DFT results

According to GGA-PBEsol, the (010) surface of Au2Ag2AsF [Fdd2, No. 43] (7.1 Å film) has a calculated energy gap of 0.37 eV. According to OFR2, intermetallic SrAu2Zn2 [I4/mmm, No. 139] has a calculated energy gap of 0.00 eV.